crystal; case; functional; remark; energy of the electron valley a fraction 0.21 from Γ toward Z, referenced to the CBM, undoped host [eV]; change upon doping in the energy offset from the CBM of the conduction valley at fractional position 0.21 on the path from Γ to Z [eV]; R-valley energy referenced to the CBM in the undoped host [eV]; doping-induced change in the R conduction-valley energy relative to the CBM [eV]
Si-substituted InAlP₂ (P-4m2, 3.12% of Al atoms replaced, dopant density 3.4×10²⁰ cm⁻³); ordered alloy supercell, periodic charge-neutral doping, pristine r2SCAN lattice constants, SOC not included; LAK on r2SCAN geometries; not checked against measurements; 0.137; -0.052; 0.323; -0.007